First-principles data

compound	space group	system	method	result
HfTaN2	P-6m2, no. 187	[0001] axis strained uniaxially by +1.5%	r2SCAN meta-GGA	DOS near EF (about ±0.2 eV) 0.303 states/eV per atom; mean Fermi velocity ⟨vF⟩ 5.025 10⁵ m/s; elastic strain energy 3.976 meV per atom; uniaxial stress (tension positive) 8.119 GPa
TaNbCN	P4/mmm, no. 123	-	MACE-MPA-0 (machine-learned potential)	cell volume per atom 11.1 A^3/atom